Simulation summary

AgRhF4 (C2/c) was studied in r2SCAN meta-GGA, where its modulus of rigidity (G) equals 13.0 GPa, its elastic modulus equals 35.2 GPa, its Poisson ratio (ν) equals 0.36, its calculated density equals 5.53 g/cm³, its bulk modulus of elasticity equals 33.2 GPa and its universal elastic anisotropy index equals 3.3. Y4Ni10Ga21 (C2/m) was studied in r2SCAN meta-GGA, where its modulus of rigidity (G) equals 65.2 GPa, its elastic modulus equals 165 GPa, its Poisson ratio (ν) equals 0.27, its calculated density equals 7.56 g/cm³, its bulk modulus of elasticity equals 117 GPa and its universal elastic anisotropy index equals 0.22. orthorhombic BaPd2Sn (Pmmn, No. 59) was studied in r2SCAN meta-GGA, where its modulus of rigidity (G) equals 17.8 GPa, its elastic modulus equals 48.1 GPa, its Poisson ratio (ν) equals 0.35, its calculated density equals 7.50 g/cm³, its bulk modulus of elasticity equals 52.0 GPa and its universal elastic anisotropy index equals 1.4. In the lab, As2Se3 (amorphous) shows a shear modulus of 7 GPa (solid-like (unrelaxed) modulus of the glass), a Poisson's ratio of 0.294 (298 K), a density of 4.6 g/cm³ and a bulk modulus of 14 GPa. In the lab, As2Se3 (amorphous, glass) shows a Young's modulus of 18.3 GPa. As2Se3 (R-3m) was studied in r2SCAN+rVV10, where its modulus of rigidity (G) equals 26.1 GPa, its elastic modulus equals 64.3 GPa, its Poisson ratio (ν) equals 0.23, its calculated density equals 5.56 g/cm³, its bulk modulus of elasticity equals 34.3 GPa and its universal elastic anisotropy index equals 2.2. Within r2SCAN meta-GGA, hexagonal IrPtZn4Si2 (P-6m2, No. 187) is found to have a modulus of rigidity (G) of 61.5 GPa, an elastic modulus of 163 GPa, a Poisson ratio (ν) of 0.33, a calculated density of 9.87 g/cm³, a bulk modulus of elasticity of 156 GPa and a universal elastic anisotropy index of 0.98. orthorhombic Cr2SiB2 (Cmmm, No. 65) was studied in r2SCAN meta-GGA, where its modulus of rigidity (G) equals 169 GPa, its elastic modulus equals 424 GPa, its Poisson ratio (ν) equals 0.26, its calculated density equals 5.84 g/cm³, its bulk modulus of elasticity equals 290 GPa and its universal elastic anisotropy index equals 0.23. Within r2SCAN+rVV10, CaLaBiTe (R3m) is found to have a modulus of rigidity (G) of 26.7 GPa, an elastic modulus of 66.7 GPa, a Poisson ratio (ν) of 0.25, a calculated density of 6.19 g/cm³, a bulk modulus of elasticity of 44.0 GPa and a universal elastic anisotropy index of 0.77. orthorhombic Mn3Fe3Ga2 (Pmmm, No. 47) was studied in r2SCAN meta-GGA, where its modulus of rigidity (G) equals 63.5 GPa, its elastic modulus equals 162 GPa, its Poisson ratio (ν) equals 0.28, its calculated density equals 7.50 g/cm³, its bulk modulus of elasticity equals 122 GPa and its universal elastic anisotropy index equals 3.8. Within r2SCAN meta-GGA, tetragonal Ag9Al2Sn (P4/mmm, No. 123) is found to have a modulus of rigidity (G) of 26.6 GPa, an elastic modulus of 73.2 GPa, a Poisson ratio (ν) of 0.38, a calculated density of 9.10 g/cm³, a bulk modulus of elasticity of 99.3 GPa and a universal elastic anisotropy index of 2.0. monoclinic BaAs2P (C2/m, No. 12) was studied in r2SCAN+rVV10, where its modulus of rigidity (G) equals 24.6 GPa, its elastic modulus equals 62.3 GPa, its Poisson ratio (ν) equals 0.27, its calculated density equals 4.95 g/cm³, its bulk modulus of elasticity equals 43.9 GPa and its universal elastic anisotropy index equals 0.30. Within r2SCAN meta-GGA, CuIrF6 (P-1) is found to have a modulus of rigidity (G) of 23.6 GPa, an elastic modulus of 59.3 GPa, a Poisson ratio (ν) of 0.26, a calculated density of 6.32 g/cm³, a bulk modulus of elasticity of 37.7 GPa and a universal elastic anisotropy index of 2.2. triclinic ZnVSF5 (P-1, No. 2) was studied in r2SCAN+U, where its modulus of rigidity (G) equals 9.6 GPa, its elastic modulus equals 23.5 GPa, its Poisson ratio (ν) equals 0.22, its calculated density equals 2.58 g/cm³, its bulk modulus of elasticity equals 6.1 GPa and its universal elastic anisotropy index equals 18.